Calculated properties

adsorbed Mo(CO)₆ on a bare β-Ga₂O₃ (010) surface, adsorbed without dissociation, 0.73/nm² by r2SCAN+rVV10 (remark: the surface is metastable, as it has a lower form) → length of the shortest adsorbate-to-surface Mo-Ga bond 2.73 Å, length of the shortest adsorbate-to-surface O-Ga bond 1.98 Å, length of the shortest adsorbate-to-surface C-O bond 1.34 Å, largest Δd(Mo-C) on adsorption 0.200 Å, largest Δd(C-O) on adsorption 0.111 Å